{"formula": "cherepanovite (rhodium monoarsenide)", "case": "(100) surface plane, 11.2 Å film", "experiment": "bulk RhAs (B31, Pnma): band gap = 0 eV (a metal, no gap)", "xc": "DFT-HSE06", "computed band gap [eV]": 0.00}
{"formula": "Ga₂In₂P₃As", "sg": "#35", "xc": "WC", "computed band gap [eV]": 0.49}
{"formula": "Ti-V-Mo compound TiV₂Mo", "sg": "#225", "case": "(110) surface plane, 4.3 Å film", "xc": "DFT-r2SCAN", "computed band gap [eV]": 0.00}
{"formula": "Mg-Y-Zn-Al compound Mg₃Y₃Zn₂Al", "sg": "#189", "case": "(10-10) surface plane, 19.7 Å film", "xc": "DFT-HSE06", "computed band gap [eV]": 0.00}
{"formula": "HfS₂Br₂", "sg": "#12", "xc": "rev-vdW-DF2", "computed band gap [eV]": 1.59}
{"formula": "palladium platinum silicide (PdPtSi₄)", "sg": "#43", "xc": "DFT-HSE06", "computed band gap [eV]": 0.00}
{"formula": "YAlCO", "sg": "#166", "case": "(11-20) surface plane, 3.4 Å film", "xc": "DFT-HSE06", "computed band gap [eV]": 1.81}
{"formula": "Sr-In compound SrIn₈", "sg": "#139", "case": "(100) surface plane, 19.6 Å film", "xc": "BEEF-vdW", "computed band gap [eV]": 0.00}
{"formula": "Ca₂NH (dicalcium nitride hydride)", "sg": "#166", "case": "(11-20) surface plane, 14.1 Å film", "xc": "r2SCAN+rVV10", "computed band gap [eV]": 1.50}
{"formula": "Mg-Y-Cu compound Mg₃YCu₃", "sg": "#176", "xc": "DFT-r2SCAN", "computed band gap [eV]": 0.00}
{"formula": "Ta2WMn", "sg": "Fm-3m", "case": "(110) surface, 8.8 Å film", "xc": "DFT-r2SCAN", "computed band gap [eV]": 0.00}
{"formula": "Mn-Ga-Sn compound Mn₂Ga₂Sn", "case": "(0001)-oriented film, about 15 Å thick (on the ordered crystal's own axes), with Pb for the outermost Ga", "xc": "vdW-DF2", "computed band gap [eV]": 0.00}